Computed values

Compound  Symmetry  Theory  Formation energy [eV/atom]
hexagonal BeWN2 (beryllium tungsten nitride)  P63/mmc  DFT (r2SCAN)  -0.7